| Compound | Symmetry | Functional | Compression modulus [GPa] |
|---|---|---|---|
| Zr6RuIr | I4/mmm | r2SCAN | 125 |
| Mg3ZrPt2 | Pmc2_1 | r2SCAN | 99 |
| Sr2NiPtIn4 | Amm2 | r2SCAN | 55 |
| Sc2Zr3 | R-3m | r2SCAN | 71 |
| Bi6IrO12 | R-3 | r2SCAN | 76 |
| In2BiSb | P-4m2 | r2SCAN+rVV10 | 42 |
| demicheleite-(Cl) (BiSCl) | Pnma | r2SCAN+rVV10 | 26 |
| Sc5MgNi4 | P4/mmm | r2SCAN | 85 |
| NbCr4Al | F-43m | r2SCAN | 223 |
| BaSrTe2 | P4/mmm | r2SCAN+rVV10 | 34 |
| Na4CoTeO6 | P2/c | r2SCAN+U | 80 |
| TaNb2W | F-43m | r2SCAN | 215 |
| Sc3Ru4Ga | P4/mmm | r2SCAN | 163 |
| Ba2SrZn3 | P4/mmm | r2SCAN | 25 |
| Ba2AlCrTe5 | Cmc21 | r2SCAN+rVV10 | 33 |
| ScVB3 | Cmcm | r2SCAN | 227 |
| YNbRu2 | P4/mmm | r2SCAN | 167 |
| SrCuInSe3 | P2_1/m | r2SCAN+rVV10 | 51 |
| Sc2ZrSb3 | I4/mmm | r2SCAN+rVV10 | 82 |
| Ca3RhZn | Pmmn | r2SCAN | 32 |
| Ba2CuZn | P63/mmc | r2SCAN+rVV10 | 16 |
| LaMgAgAl | F-43m | r2SCAN | 58 |
| Mo5B2P | I4/mcm | r2SCAN | 291 |
| Sr3CaMn2O8 | P4mm | r2SCAN+U | 142 |
| Mn2RhCu | Pmm2 | r2SCAN | 136 |
| Cr5MnSi2 | P-4m2 | r2SCAN | 133 |
| LaRh2Ga2 | P4/nmm | r2SCAN | 126 |
| TaFeNiIr | Pmmm | r2SCAN | 248 |
| LaFeAl11 | C2/m | r2SCAN | 86 |
| Ag3Au2Zn | Cmmm | r2SCAN | 120 |
| monoclinic Na3Sc2(PO4)3 | Cc | r2SCAN | 88 |
| MnPd9Sb2 | P4/mmm | r2SCAN | 162 |